Calculated properties

Formula & Space group & System & Method & WF [eV] \\
\hline
(01$\bar{1}$2) Sr$_4$BiO$_6$ surface & No. 167 & terminated by half a plane of Bi, with O beneath & r2SCAN & 3.54 \\
MgHfRhIr & F-43m & (111) surface, ending in half a plane of Rh over Mg & r2SCAN & 4.13 \\
(0001) D024 TiPd$_3$ surface & No. 194 & TiPd$_3$-terminated, with TiPd$_3$ beneath & r2SCAN & 4.89 \\
(001) Mg$_3$Pd$_4$In surface & No. 139 & MgIn-terminated, with 2 Pd beneath & r2SCAN & 3.63 \\
(10$\bar{1}$1) Hf$_2$InN surface & No. 194 & N-terminated, with In beneath & r2SCAN & 4.00 \\
(100) Heusler Pd$_2$TiIn surface & - & terminated by 2 Pd, with TiIn beneath & r2SCAN & 4.55 \\
(001) Ca$_6$Al$_2$O surface & No. 12 & Ca-terminated, with Al beneath & r2SCAN & 3.41 \\
(10$\bar{1}$0) ErAl$_2$Ge$_2$ surface & No. 164 & terminated by half a plane of Er, with AlGe beneath & r2SCAN & 3.47 \\
(100) Co$_3$Ni surface & No. 221 & terminated by 2 Co, with CoNi beneath & r2SCAN & 4.39 \\
(010) Sc$_3$CuO surface & No. 63 & terminated by half a plane of Sc, with 2 Sc beneath & r2SCAN & 3.19 \\
(001) CeErS$_3$ surface & No. 11 & S-terminated, with S and Ce beneath & r2SCAN & 5.82 \\
UCu4Al8 & I4/mmm & (110) surface, ending in half a plane of Cu over 2 Al & r2SCAN & 4.24 \\
(100) YTiGe surface & No. 129 & YTiGe-terminated, with YTiGe beneath & r2SCAN & 3.49 \\
(210) TaRuP surface & No. 62 & P-terminated, with Ta beneath & r2SCAN & 4.45 \\
(110) G-phase Hf$_6$Co$_{16}$Si$_7$ surface & - & Hf$_2$Co$_8$Si$_3$-terminated, with 2 Co beneath & r2SCAN & 4.41 \\
(100) LuCoC surface & No. 131 & Co$_2$C-terminated, with Lu$_2$C beneath & r2SCAN & 4.50 \\